Simulation summary

* OH⁻-induced rupture of the Si–H bond of SiF₃-H in aqueous media, 3 further explicit waters, etchant at 1 mol/L, associative path: ωB97M-V/SMD//B3LYP-D4 (remark: this method missed its lab check) Gibbs energy change ΔG for forming the prereaction complex from the separated reactants at 25 °C 31.5 kJ mol⁻¹, ΔGIM relative to the sum of the isolated reactants (adduct intermediate, T = 25 °C) -75.3 kJ mol⁻¹, Gibbs energy of the second transition state relative to the separated reactants (Si-O forms, Si-H breaks and 3 H transfers, 25 °C) 22.4 kJ/mol, ΔG(separated reactants → product complex) at 25 °C -164.4 kJ mol⁻¹
* hydrolytic Si–O cleavage facilitated by aqueous ethylenediamine in a Si(OH)₃-OSi(OH)₃ cluster representing SiO₂, 3 further explicit waters, etchant at 1 mol/L, associative path: r2SCAN-D4/SMD//B3LYP-D4 (remark: this method missed its lab check) Gibbs energy change ΔG for forming the prereaction complex from the separated reactants at 25 °C -17.2 kJ mol⁻¹, ΔG_TS1 referenced to the separate reactants (Si–O bond making and H transfer, T = 25 °C) 26.5 kJ mol⁻¹, ΔGIM relative to the sum of the isolated reactants (adduct intermediate, T = 25 °C) 14.0 kJ mol⁻¹, ΔG_TS2 relative to the free reactants (Si-O breaking, T = 25 °C) 32.0 kJ mol⁻¹, ΔG(separated reactants → product complex) at 25 °C -14.9 kJ mol⁻¹
* aqueous In–P oxidation reaction between Cl₂ and the In(OH)₂(H₂O)–PH₂ molecular cluster model of InP, 3 further explicit waters, etchant at 1 mol/L, multistep oxidation: r2SCAN-D4/SMD//B3LYP-D4 (remark: this method missed its lab check; includes the metal's uptake of water; the metal may hold too few waters) Gibbs energy change ΔG for forming the prereaction complex from the separated reactants at 25 °C -3.9 kJ mol⁻¹, Gibbs energy of the intermediate relative to the separated reactants (with the bond whole and no new group other than water on the metal after the oxidant has split, 25 °C) -237.4 kJ/mol, ΔG_TS2 relative to the free reactants (In-P breaking, T = 25 °C) -226.8 kJ mol⁻¹, ΔG(separated reactants → product complex) at 25 °C -358.2 kJ mol⁻¹
* attack of H₂SO₄(aq) that breaks the Si–N bond of Si(OH)₃-N(SiH₃)₂ (a cluster representing silicon nitride), 3 further explicit waters, etchant at 1 mol/L, its parts already together, associative path: PBE0-D3(BJ)/SMD//B3LYP-D4 (remark: this method missed its lab check) Gibbs energy change ΔG for forming the prereaction complex from the separated reactants at 25 °C 5.1 kJ mol⁻¹, ΔG_TS1 referenced to the separate reactants (Si–O bond making and H transfer, T = 25 °C) 46.4 kJ mol⁻¹, ΔGIM relative to the sum of the isolated reactants (adduct intermediate, T = 25 °C) 28.6 kJ mol⁻¹, ΔG_TS2 relative to the free reactants (Si-N breaking, T = 25 °C) 36.5 kJ mol⁻¹, ΔG(separated reactants → product complex) at 25 °C -3.2 kJ mol⁻¹
* Sn–O bond-breaking reaction of the SnO₂ model cluster Sn(OH)₃-OSn(OH)₃ with HO₂⁻ (O–O bond retained) in water, 3 further explicit waters, etchant at 1 mol/L, a path on which the metal first binds the new group: r2SCAN-D4/SMD//B3LYP-D4 (remark: this method missed its lab check; includes the metal's uptake of water; the metal may hold too few waters; forms with a further bridge, which can be much lower, were left out) Gibbs energy change ΔG for forming the prereaction complex from the separated reactants at 25 °C -113.1 kJ mol⁻¹, ΔG of TS1 for Sn-O bond formation at 25 °C with respect to the separate reactants -111.1 kJ mol⁻¹, free-energy difference at 25 °C (first intermediate, with the bond intact and a non-water entering group attached to the metal, minus separated reactants) -126.8 kJ mol⁻¹, Gibbs free energy change from the isolated reactants to the second transition state (involving 2 H transfers) at 25 °C -117.2 kJ mol⁻¹, relative free energy of the bond-intact second intermediate bearing a new non-aqua ligand on the metal (25 °C, sum of isolated reactants set to zero) -135.0 kJ mol⁻¹, Gibbs free energy change from the isolated reactants to transition state 3 (tin–oxygen bond scission) at 25 °C -95.2 kJ mol⁻¹
* the aqueous oxidation of the Ge-H bond of Ge(SiH3)F2-H (a cluster model of SiGe) by HO2⁻, 3 further explicit waters, etchant at 1 mol/L, multistep oxidation: LC-ωPBE-D3(BJ)/SMD//B3LYP-D4 (remark: this method missed its lab check) Gibbs energy change ΔG for forming the prereaction complex from the separated reactants at 25 °C 14.5 kJ mol⁻¹, ΔGIM relative to the sum of the isolated reactants (adduct intermediate, T = 25 °C) -27.2 kJ mol⁻¹, Gibbs energy at 25 °C of the 2nd TS (forming bond H–O, breaking bonds Ge–H and O–O) minus that of the separated reactants 107.8 kJ mol⁻¹, ΔG(separated reactants → product complex) at 25 °C -430.4 kJ mol⁻¹
* water-induced splitting of the Si–N linkage of Si(NH₂)₃-NH₂ (a molecular model of silicon nitride) in aqueous media, 3 further explicit waters, in pure water, associative path: r2SCAN-D4/SMD//B3LYP-D4 (remark: this method missed its lab check) Gibbs energy change ΔG for forming the prereaction complex from the separated reactants at 25 °C 5.0 kJ mol⁻¹, ΔG of TS1 for Si-O bond formation at 25 °C with respect to the separate reactants 62.8 kJ mol⁻¹, ΔG(INT1, adduct) at 25 °C relative to separated reactants -14.5 kJ mol⁻¹, ΔG of the second intermediate vs. separated reactants (adduct, 25 °C) -14.4 kJ mol⁻¹, ΔG_TS2 relative to the free reactants (Si-N breaking, T = 25 °C) -10.8 kJ mol⁻¹, ΔG(separated reactants → product complex) at 25 °C -78.3 kJ mol⁻¹
* aqueous-phase oxidation of Ge(SiH₃)(OH)₂-SiH₃ (a cluster representing SiGe) at the Ge-Si bond by the HO₂⁻ ion, 3 further explicit waters, etchant at 1 mol/L, multistep oxidation: DLPNO-CCSD(T)/CBS//B3LYP-D4 plus ωB97M-V/SMD solvation (remark: this method missed its lab check) Gibbs energy change ΔG for forming the prereaction complex from the separated reactants at 25 °C 26.3 kJ mol⁻¹, ΔG(INT1, adduct) at 25 °C relative to separated reactants 15.2 kJ mol⁻¹, Gibbs energy of the second transition state relative to the separated reactants (Si-O forms and Ge-O breaks, 25 °C) 26.6 kJ/mol, Gibbs energy of the second intermediate relative to the separated reactants (with the bond whole, 25 °C) 10.1 kJ/mol, Gibbs free energy change from the isolated reactants to transition state 3 (germanium–silicon bond scission) at 25 °C 14.3 kJ mol⁻¹, Gibbs energy of the third intermediate relative to the separated reactants (with the bond broken and nothing in its place, 25 °C) -12.5 kJ/mol
* the aqueous cleavage of the Si-Si bond of SiH2(OH)-SiH(SiH3)2 (a cluster model of silicon) by OH⁻, 3 further explicit waters, etchant at 1 mol/L, direct path with no adduct: LC-ωPBE-D3(BJ)/SMD//B3LYP-D4 (remark: this method missed its lab check) Gibbs energy change ΔG for forming the prereaction complex from the separated reactants at 25 °C -12.2 kJ mol⁻¹, G_rel of TS1 (Si-O formation, Si-Si scission, H transfer, T = 25 °C, isolated reactants as zero) 62.7 kJ mol⁻¹, G(intermediate) − G(separated reactants) at 25 °C (bond broken, new group on the center) -7.7 kJ mol⁻¹, relative free energy of the second transition structure (H transfer) at 25 °C, with the sum of the isolated reactants set to zero -1.5 kJ mol⁻¹, ΔG(separated reactants → product complex) at 25 °C -81.9 kJ mol⁻¹
* aqueous cleavage of the In-O bond of In(OH)2(H2O)-OZn(OH)(H2O)2 (a cluster model of an oxide of In, Ga, Zn or Sn, such as IGZO or ITO) by HCl, 3 further explicit waters, etchant at 1 mol/L, its parts already together, a path on which the metal first binds the new group: r2SCAN-D4/SMD//B3LYP-D4 (remark: this method missed its lab check; includes the metal's uptake of water; the metal may hold too few waters; forms with a further bridge, which can be much lower, were left out) Gibbs energy change ΔG for forming the prereaction complex from the separated reactants at 25 °C -62.9 kJ mol⁻¹, ΔG of TS1 for In-Cl bond formation at 25 °C with respect to the separate reactants -47.6 kJ mol⁻¹, free-energy difference at 25 °C (first intermediate, with the bond intact and a non-water entering group attached to the metal, minus separated reactants) -80.6 kJ mol⁻¹, relative free energy of the second transition structure (H transfer) at 25 °C, with the sum of the isolated reactants set to zero -63.5 kJ mol⁻¹, relative free energy of the bond-intact second intermediate bearing a new non-aqua ligand on the metal (25 °C, sum of isolated reactants set to zero) -58.0 kJ mol⁻¹, Gibbs free energy change from the isolated reactants to transition state 3 (indium–oxygen bond scission) at 25 °C -47.1 kJ mol⁻¹
* OH⁻-induced rupture of the Ge–Ge bond in the model SiGe cluster Ge(GeH₃)(SiH₃)(OH)-GeH₃ in water, 3 further explicit waters, etchant at 1 mol/L, associative path: PBE0-D3(BJ)/SMD//B3LYP-D4 (remark: this method missed its lab check) Gibbs energy change ΔG for forming the prereaction complex from the separated reactants at 25 °C 8.6 kJ mol⁻¹, ΔG_TS1 referenced to the separate reactants (Ge–O bond making and H transfer, T = 25 °C) 36.5 kJ mol⁻¹, ΔG(INT1, adduct) at 25 °C relative to separated reactants 38.1 kJ mol⁻¹, Gibbs free energy of TS2 (Ge–Ge bond cleavage) relative to the separated reactants at 25 °C 72.7 kJ mol⁻¹, Gibbs free energy of the second intermediate (bond cleaved, new group on the central atom) relative to the separated reactants at 25 °C 60.7 kJ mol⁻¹, relative Gibbs energy of the third transition state (hydrogen transfer, 25 °C, separated reactants = 0) 81.6 kJ mol⁻¹
* bond-cleaving attack of HF, accompanied by AcOH, on the Si–N bond of the Si3N4 cluster model Si(NHSiH₃)₃-NH₂ in water, 3 further explicit waters, etchant at 1 mol/L, its parts already together, associative path: r2SCAN-D4/SMD//B3LYP-D4 (remark: this method missed its lab check) Gibbs energy change ΔG for forming the prereaction complex from the separated reactants at 25 °C -16.7 kJ mol⁻¹, ΔG of TS1 for Si-F bond formation at 25 °C with respect to the separate reactants 7.0 kJ mol⁻¹, ΔGIM relative to the sum of the isolated reactants (adduct intermediate, T = 25 °C) -48.9 kJ mol⁻¹, ΔG_TS2 relative to the free reactants (Si-N breaking, T = 25 °C) -18.2 kJ mol⁻¹, ΔG(separated reactants → product complex) at 25 °C -74.1 kJ mol⁻¹
* aqueous Si–Ge oxidation reaction between H₂O₂ and the SiH₃–GeH₃ molecular cluster model of SiGe, 3 further explicit waters, etchant at 1 mol/L, multistep oxidation: ωB97M-V/C-PCM//B3LYP-D4 (remark: this method missed its lab check) Gibbs energy change ΔG for forming the prereaction complex from the separated reactants at 25 °C 37.9 kJ mol⁻¹, ΔGIM relative to the sum of the isolated reactants (adduct intermediate, T = 25 °C) 111.0 kJ mol⁻¹, free energy of the second transition state (formation of the Ge-O bond, cleavage of the Si-Ge and O-O bonds and hydrogen transfer) with respect to the isolated reactants at 25 °C 141.2 kJ mol⁻¹, ΔG(separated reactants → product complex) at 25 °C -394.9 kJ mol⁻¹
* aqueous cleavage of the B-N bond of B(OH)2-NHBH2 (a cluster model of boron nitride) by water (helped by H3PO4), 3 further explicit waters, etchant at 1 mol/L, associative path: ωB97M-V/SMD//B3LYP-D4 (remark: this method missed its lab check) Gibbs energy change ΔG for forming the prereaction complex from the separated reactants at 25 °C 23.2 kJ mol⁻¹, ΔG of TS1 for B-O bond formation at 25 °C with respect to the separate reactants 67.7 kJ mol⁻¹, ΔG(INT1, adduct) at 25 °C relative to separated reactants 66.0 kJ mol⁻¹, Gibbs free energy change from the isolated reactants to the second transition state (involving 2 H transfers) at 25 °C 85.2 kJ mol⁻¹, ΔG of the second intermediate vs. separated reactants (adduct, 25 °C) 59.0 kJ mol⁻¹, ΔG(separated reactants → product complex) at 25 °C -10.9 kJ mol⁻¹
* attack of HF(aq) that breaks the Si–N bond of Si(NHSiH₃)₂(OH)-NHSiH₃ (a cluster representing silicon nitride), 3 further explicit waters, etchant at 1 mol/L, associative path: DLPNO-CCSD(T)/CBS//B3LYP-D4 plus ωB97M-V/SMD solvation (remark: this method missed its lab check) Gibbs energy change ΔG for forming the prereaction complex from the separated reactants at 25 °C 37.2 kJ mol⁻¹, ΔG of TS1 for Si-F bond formation at 25 °C with respect to the separate reactants 52.6 kJ mol⁻¹, ΔG(INT1, adduct) at 25 °C relative to separated reactants -6.6 kJ mol⁻¹, ΔG of the second intermediate vs. separated reactants (adduct, 25 °C) -4.2 kJ mol⁻¹, ΔG_TS2 relative to the free reactants (Si-N breaking, T = 25 °C) 4.7 kJ mol⁻¹, ΔG(separated reactants → product complex) at 25 °C -24.8 kJ mol⁻¹
* scission of the B–O bond in the borosilicate glass model cluster B(OH)₂-OSi(OH)₃ by aqueous OH⁻, 3 further explicit waters, etchant at 1 mol/L, associative path: PBE0-D3(BJ)/SMD//B3LYP-D4 (remark: this method missed its lab check) Gibbs energy change ΔG for forming the prereaction complex from the separated reactants at 25 °C -28.9 kJ mol⁻¹, ΔG_TS1 referenced to the separate reactants (B–O bond making and H transfer, T = 25 °C) 17.7 kJ mol⁻¹, ΔGIM relative to the sum of the isolated reactants (adduct intermediate, T = 25 °C) -29.1 kJ mol⁻¹, ΔG_TS2 relative to the free reactants (B-O breaking, T = 25 °C) 17.5 kJ mol⁻¹, ΔG(separated reactants → product complex) at 25 °C -33.3 kJ mol⁻¹